DFT results

InGaZnO₄ quenched into the amorphous state at 270 K ps⁻¹, O atom (bonded to 1 In, 1 Ga and 2 Zn; 3.21 Å from the defect) at interstitial H (charge -1; as H on metal; nearest metals Ga at 1.5 Å, Zn at 2.5 Å, In at 2.6 Å, Zn at 2.9 Å and In at 3.3 Å) by LAK on r2SCAN geometries (remark: such values missed their lab check; a learned potential made the glass; usually not the lowest form at this charge; the sign means little, as η is near 1) => ¹⁷O quadrupolar coupling constant C_Q -3.07 MHz